Computed values

When a (11-20)-oriented HfAuAl surface (P6_3/mmc) (t_film = 4.4 Å) is calculated with PBEsol, the γ_surf is 1.67 J/m2. We ran r2SCAN on Cd replacing Sn (Cd_Sn) in Y3RhPd2Sn3 (P31m) (substitution level 1/9) and found that its substitution energy is 0.89 eV. We ran HSE12 on a (010) film of MgSiPAs (about 8 Å thick ({110} on the underlying tetragonal axes), with Sb for the outermost As) and found that its CBM depth below vacuum is 4.02 eV. When ordered Ba0.5Sr0.5Al (Cmcm) is calculated with WC (remark: doubtful: it includes the strain energy of another functional's geometry), the heat of formation is -0.19 eV per atom. When a (11-20)-oriented Mg4IrPtIn2 surface (P-6m2) (t_film = 4.6 Å) is calculated with PBEsol, the electron work function is 3.80 eV. When a neutral Ag vacancy in CaYAgAl (F-43m) (32-atom cell, from the pure elements) is calculated with PBEsol, the E_f is 1.31 eV. When Lu replacing Sc (Lu_Sc) in Sc2NbPt9 (P4/mmm) (substitution level 1/4) is calculated with PBEsol, the length of lattice vector a is 3.965 Å, the cell parameter along the c axis is 11.90 Å, the average of the 12 shortest interatomic distances from the doping site is 2.837 Å and the ΔV_atom/V_atom is 0.932 %. We ran r2SCAN+rVV10 on TaFe4Zn (F-43m) and found that its electronic density of states near the Fermi level (within about 0.4 eV) is 0.613 states/eV per atom, its spin polarisation near the Fermi level is -5.18 % and its largest single-site spin moment (m_max) is 2.189 μB. We ran HSE06 on Cu replacing Ni (Cu_Ni) (5-fold site) in YNi3Si3 (I4/mmm) (substitution level 1/12) and found that its substitution energy is 1.16 eV. When a (110)-oriented NaTaN2 surface (I-42d) (t_film = 7.5 Å) is calculated with HSE06, the γ_surf is 1.95 J/m2. When Hg replacing Zn (Hg_Zn) in Ba3Sr3AgZn2 (P31m) (substitution level 1/6) is calculated with MS1, the electronic density of states near the Fermi level (within about 0.4 eV) is 1.225 states/eV per atom. When a (010)-oriented Be2ZnTe3 surface (Cc) (t_film = 6.1 Å) is calculated with PBEsol, the CBM depth below vacuum is 4.07 eV.